Simulation summary

Crystal & Symmetry & Theory & Remark & Alloy formation enthalpy from the P6̄2m parent compounds Zr₆ZnSb₂ and Zr₆ZnBi₂ [meV per atom] \\
\hline
BiZnZr₆Sb & P6̄, no. 174 & optB88-vdW & doubtful: it includes the strain energy of another functional's geometry & 0.252 \\